Simulation summary

At the an optimally tuned hybrid (PBE-based) level, Hf7SiO16 (space group P1) shows a tuned share of exact exchange at short range of 29.6 % and a spread of the Wannier function that it's tuned on of 0.98 Å².